DFT results

Calculations on a N_{O} center in scheelite-type barium molybdate with r²SCAN with HSE06 band edges yield an unpaired electron number in the q = +3 state of 0.00, an unpaired electron number in the q = +2 state of 1, an unpaired electron number in the q = +1 state of 0.00, an unpaired electron number in the q = 0 state of 1 and an unpaired electron number in the q = -1 state of 0.00. Calculations on the (1 1 1) InBiBa₂O₆ surface in Fm-3m, cubic (a half-occupied layer of Bi termination above BaO₃) with r²SCAN yield a surface energy γ of 1.56 J/m². Calculations on the (11-20) surface of Zr3Pd2PtIn3 in P-62m (ending in 2 In over Pd2Pt) with r²SCAN yield a work function of 4.13 eV. With r²SCAN, we obtain for a configurationally random alloy of NbₓV₁₋ₓAl₃ (x = 0.75) in I4/mmm, tetragonal a mean nearest-neighbor Nb–Al bond distance of 2.81 Å and a mean nearest-neighbor V–Al bond distance of 2.78 Å. Calculations on a N_{P} center in Ag₃P₁₁ in Cm, monoclinic (2a site (0.81, 0, 0.04), most favorable growth conditions for the defect) with r²SCAN with HSE06 band edges yield a defect formation energy with E_F halfway between the VBM and CBM of 1.33 eV. With HSE06, we obtain for F on O's site next to N on O's site in ZrSiO4 in I41/amd (remark: F_O–N_O(+5) may not be converged; the host may rearrange around F_O–N_O(+5); the host may rearrange around N_O(+4)) an association energy for F_{O}¹⁺ + N_{O}⁴⁺ → (F_{O}–N_{O})⁵⁺ (positive means attraction) of -0.74 eV. Calculations on the Fᵢ-Te_{Si} complex in diamond cubic silicon with HSE06 yield a charge-state transition level (1+/0) referenced to the VBM of 1.12 eV and a charge-state transition level (1+/0) under the CBM of 0.02 eV. With r²SCAN, we obtain for the (100) surface of α-ZnP2O6 in C2/c (ending in half a plane of Zn over O) a vertical relaxation of surface zinc (negative towards the centre of the slab) of -0.72 Å. Calculations on a Hᵢ center in triclinic magnesium pyroborate with r²SCAN with HSE06 band edges yield a charge-state transition level (1+/1-) referenced to the VBM of 4.28 eV and a charge-state transition level (1+/1-) under the CBM of 2.90 eV. With r²SCAN, we obtain for the (1 1 1) HfMgY₂O₆ surface in P2₁/c, monoclinic (O termination above 2 O, O and O, from the bulk band edges) an E_vac − E_VBM of 7.02 eV. Calculations on the (001) surface of BaMg2OsH8 in P42/mmc (ending in half a plane of BaH2 over H) with r²SCAN yield a calculated surface gap of 2.52 eV. Calculations on O on F's site in rhombohedral LaOF in R-3m with HSE06 (remark: further charges may be stable) yield a charge-state transition level (0/1-) referenced to the VBM of 0.83 eV and a charge-state transition level (0/1-) under the CBM of 5.02 eV.